Computed values

Ta₄NiBeH₃ (C2, #5), element: H
functional: a learned potential, harmonic, on a structure that the potential relaxed and DFT didn't
lowest Γ-point optical phonon frequency from a machine-learned potential (negative if imaginary): 87 1/cm
highest Γ-point phonon frequency without LO-TO splitting (machine-learning potential): 1413 1/cm
lowest cell-doubling zone-boundary phonon frequency (MLIP, imaginary modes shown as negative): 65 1/cm
wavenumber of the largest imaginary mode from a machine-learned force field (written as negative, 0 if absent): 0 1/cm
highest phonon wavenumber calculated with a machine-learning force field: 1413 1/cm
average phonon frequency from a machine-learning interatomic potential: 550 1/cm

Li₂NiSi (F4̄3m, #216), element: Si
functional: a learned potential, harmonic, on a structure that the potential relaxed and DFT didn't
lowest Γ-point optical phonon frequency from a machine-learned potential (negative if imaginary): 227 1/cm
highest Γ-point phonon frequency without LO-TO splitting (machine-learning potential): 504 1/cm
lowest cell-doubling zone-boundary phonon frequency (MLIP, imaginary modes shown as negative): 129 1/cm
wavenumber of the largest imaginary mode from a machine-learned force field (written as negative, 0 if absent): 0 1/cm
highest phonon wavenumber calculated with a machine-learning force field: 520 1/cm
average phonon frequency from a machine-learning interatomic potential: 307 1/cm

KAgTe (P4/nmm, #129), element: Ag
functional: PET-OMAD, harmonic (on a structure that the potential relaxed and DFT didn't)
lowest Γ-point optical phonon frequency from a machine-learned potential (negative if imaginary): 25 1/cm
highest Γ-point phonon frequency without LO-TO splitting (machine-learning potential): 134 1/cm
lowest cell-doubling zone-boundary phonon frequency (MLIP, imaginary modes shown as negative): 14 1/cm
wavenumber of the largest imaginary mode from a machine-learned force field (written as negative, 0 if absent): 0 1/cm
highest phonon wavenumber calculated with a machine-learning force field: 144 1/cm
average phonon frequency from a machine-learning interatomic potential: 87 1/cm

CaPd₂GeSb (P4/nmm, #129), element: Ca
functional: PET-MAD, harmonic (on a structure that the potential relaxed and DFT didn't)
lowest Γ-point optical phonon frequency from a machine-learned potential (negative if imaginary): -27 1/cm
highest Γ-point phonon frequency without LO-TO splitting (machine-learning potential): 229 1/cm
lowest cell-doubling zone-boundary phonon frequency (MLIP, imaginary modes shown as negative): -36 1/cm
wavenumber of the largest imaginary mode from a machine-learned force field (written as negative, 0 if absent): -36 1/cm
highest phonon wavenumber calculated with a machine-learning force field: 229 1/cm